HSE06 predicts that NaAg3Bi2O6 (space group C2) has a volume of 16.8 Å³ per atom.
r²SCAN gives La3Sb2Te4 (space group No. 59) a volume of 31.9 Å³ per atom.
PBE predicts that Pd5TlAs (space group No. 123) has a ρ_calc of 11.36 g/cm^3, a ΔE vs. competing phases of -46 meV/atom, a cohesive energy per atom of 3.70 eV/atom and a total DOS at the Fermi energy of 0.16 per eV per atom.
r2SCAN+rVV10 gives magnesium dihydroxide (space group No. 43) a calculated minimum direct energy gap of 5.92 eV.